{"formula": "Ta3AlB8", "sg": "P6/mmm, No. 191", "case": "Ta(Al)^{×}, 48-atom host supercell", "xc": "HSE06 hybrid DFT", "D(E) averaged from about 0.4 eV below to about 0.4 eV above EF [states/eV per atom]": 0.226}
{"formula": "LaY2Pd9", "sg": "P4/mmm", "xc": "vdW-DF3-opt1", "D(E) averaged from about 0.4 eV below to about 0.4 eV above EF [states/eV per atom]": 0.509}
{"formula": "Ta7NbC8", "sg": "P2/m, No. 10", "case": "V(C)^{×} (site 3 of 4), 32-atom host supercell", "xc": "r2SCAN meta-GGA", "D(E) averaged from about 0.4 eV below to about 0.4 eV above EF [states/eV per atom]": 0.318}
{"formula": "TiRhCo4", "sg": "F-43m, No. 216", "case": "V(Co)^{×}, 24-atom host supercell", "xc": "GGA-PBEsol", "remark": "doubtful", "D(E) averaged from about 0.4 eV below to about 0.4 eV above EF [states/eV per atom]": 1.231, "spin polarization ratio near the Fermi energy [%]": -52.29, "cell spin magnetic moment [μB]": 22.41, "maximum spin magnetic moment on a single atom [μB]": 1.576}
{"formula": "Hf2TaNbC4", "sg": "I4/mmm", "xc": "r2SCAN meta-GGA", "D(E) averaged from about 0.4 eV below to about 0.4 eV above EF [states/eV per atom]": 0.262}
{"formula": "A15 V3Sn", "case": "Pd(Sn), 1 out of 8", "xc": "OFR2", "D(E) averaged from about 0.4 eV below to about 0.4 eV above EF [states/eV per atom]": 1.268}
{"formula": "BaPt4In", "sg": "F-43m, No. 216", "xc": "PBEsol+SOC", "remark": "doubtful", "D(E) averaged from about 0.4 eV below to about 0.4 eV above EF [states/eV per atom]": 0.439}
{"formula": "6H-BaRuO3", "sg": "P63/mmc", "case": "Au substituting for Ru (site 2 of 2), 1 in 6", "xc": "GGA-PBEsol", "D(E) averaged from about 0.4 eV below to about 0.4 eV above EF [states/eV per atom]": 0.642}